beta-Si3N4 (P63/m), Al on Si's site next to C on Si's site, charge -1, Cs symmetry, local vibrational mode: the 2nd highest of 2, in a phonon gap / HSE06 at r²SCAN's lattice (remark: its lab check passed, but had no case like this) / harmonic wavenumber: 790 1/cm
otherwise H-terminated Si(001)-2×1, band of the Si-H stretch of SiH bonded to three Si (one mode per cell) at the reacting site after the step Si2H6(g) → Si2H5* + H* (at the two atoms of one dimer (bare Si and bare Si)), in-plane cell area of 2.4 nm² / r²SCAN+rVV10 (remark: the product may have lower forms) / harmonic wavenumber: 2154 1/cm / band position with Morse anharmonic correction: 2074 1/cm / harmonic vibrational frequency upon H-to-D isotopic substitution: 1549 1/cm
clean AlN(10-10), band of the N-H stretch of NH bonded to three Al (one mode per cell) at the reacting site after the step N2H4(g) → N2H3* + H* (at two bonded surface atoms (bare Al and bare N)), in-plane cell area of 1.2 nm² / r²SCAN+rVV10 (remark: the product may have lower forms) / harmonic wavenumber: 3411 1/cm / band position with Morse anharmonic correction: 3252 1/cm / harmonic vibrational frequency upon H-to-D isotopic substitution: 2490 1/cm
α-cristobalite SiO₂(101) slab bearing 4.9 single silanols (≡Si-OH) per square nanometer of surface, band of the O-H stretch of weakly hydrogen-bonded OH bonded to Si (4 modes per cell), in-plane cell area of 1.6 nm² / HSE06-D3(BJ) (remark: such values missed their lab check in r2SCAN+rVV10) / intensity-weighted average harmonic wavenumber: 3776 1/cm
hydroxylated monoclinic HfO2(-111), with 2.3 terminal OH and 2.3 bridging OH per nm², band of the antisymmetric Mo-C stretch of C bonded to Mo and O (mixed with the skeletal bend at Hf bonded to seven O; the higher in wavenumber of 2 such; 2 modes per cell) at the reacting site after the step Mo(CO)6 → Mo(CO)5* + CO, 1.3 nm² cell / PBEsol (remark: such values missed their lab check in r2SCAN+rVV10; the product may have lower forms) / intensity-weighted average harmonic wavenumber: 450 1/cm
4H-SiC (P6₃mc, No. 186), interstitial C (Cᵢ), 4H polytype, charge +2, Cs symmetry, local vibrational mode: the highest of 2, mainly a stretch of C-C / RPBE at r²SCAN's lattice / harmonic wavenumber: 1698 1/cm
c-In₂O₃, complex formed by interstitial O and H at an interstitial site (Oᵢ–Hᵢ), charge -1, C3 symmetry, local vibrational mode: the 5th highest of 5, in a phonon gap / r2SCAN (remark: its lab check passed, but had no case like this; may lie within the host's longitudinal optical band) / harmonic wavenumber: 270 1/cm / ω_harm (¹⁶O→¹⁸O at defect O): 268 1/cm
hydroxylated bixbyite Y2O3(111), with 3.1 bridging OH per nm², band of the bend of OH bonded to three Y (the lower in wavenumber of 2 such; 6 modes per cell), 1.9 nm² cell / PBEsol (remark: such values missed their lab check in r2SCAN+rVV10) / intensity-weighted average harmonic wavenumber: 489 1/cm
Si₀.₅Ge₀.₅(100)-(2×1) with the single dangling bond of every dimer atom passivated by H, band of the bend of SiH bonded to two Ge and Si (2 modes per cell) at the reacting site after the step Si-H* + Hf(NMe2)4 → Si-Hf(NMe2)3* + HNMe2, in-plane cell area of 1.2 nm² / rev-vdW-DF2 (remark: one random arrangement of the alloy; the product may have lower forms) / intensity-weighted average harmonic wavenumber: 599 1/cm
wurtzite ZnO, N at an interstitial site (Nᵢ), charge +1, Cs symmetry, local vibrational mode: the 2nd highest of 2, mostly of atoms other than the defect's N, in a phonon gap / HSE06 at r²SCAN's lattice (remark: its lab check passed, but had no case like this) / harmonic wavenumber: 344 1/cm
gaseous ZrOCl⁺, singlet, cation of: chlorooxozirconium / ωB97X-D3(BJ) / harmonic wave number ν̃ of vibration 1 of 3 in order of increasing energy: 204 1/cm / harmonic wave number ν̃ of vibration 2 of 3 in order of increasing energy: 468 1/cm / harmonic wave number ν̃ of vibration 3 of 3 in order of increasing energy: 1078 1/cm
diamond-cubic Ge (Fd-3m), interstitial O next to interstitial O, at the measured lattice, charge 0, Cs symmetry, local vibrational mode: the 3rd highest of 4, shared by the defect's O and O / RPBE / vibrational wavenumber in the harmonic approximation using a cell with 64 sites and a single k point: 528 1/cm